Calculated properties

With r2SCAN+rVV10, we obtain for SiMe3(NMe2) adsorbed on bare WC(0001), ending in W (molecularly adsorbed at 1.14 per nm²) (remark: at best metastable, as a reacted form is lower in r2SCAN+rVV10) a shortest bond length between an N atom of the adsorbate and an W atom of the surface of 2.45 angstrom, a largest adsorption-induced change in Si-N bond length of 0.087 angstrom, a largest adsorption-induced change in C-N bond length of 0.032 angstrom and a largest adsorption-induced change in C-H bond length of 0.017 angstrom.